HSE06 gives potassium at the titanium position in tetragonal TiPbO3 (P4mm) (remark: this charge state isn't settled) a nearest-neighbour K–O distance, charge state -1 of 2.37 Å, an off-center distance of the K dopant, charge state -1 of 0.33 Å, a nearest-neighbour K–O distance, charge state -3 of 2.34 Å and an off-center distance of the K dopant, charge state -3 of 0.27 Å.